Calculated properties

Task: estimate the DFT (LDA) result for In2Cu (Fm-3m) (+1.6% uniaxial strain along [001], other dimensions held).
Answer: calculated band gap 0.0 eV

Q: What does rev-vdW-DF2 give for tetragonal CdZnO2 (No. 123)?
A: The energy of formation is -1.1 eV per atom.